According to DFT (r2SCAN), YGa3O6 in I41/acd has a total magnetic moment per atom of 0.00 Bohr magnetons per atom. At the DFT (r2SCAN) level, orthorhombic FeAlSi in No. 43 shows a D<sub>calc</sub> of 5.10 g/cc, a ΔE vs. competing phases of 116 meV per atom, an energy of cohesion of 4.47 eV atom⁻¹ and a density of states at the Fermi level of 0.20 per eV per atom. According to DFT (r2SCAN), cubic Pd<sub>3</sub>Se<sub>4</sub> in No. 227 has a shear modulus of 16 GPa and a Young's modulus of 46 GPa. According to DFT (r2SCAN), trigonal Al<sub>2</sub>N in No. 156 has an enthalpy of formation of -0.95 eV atom⁻¹.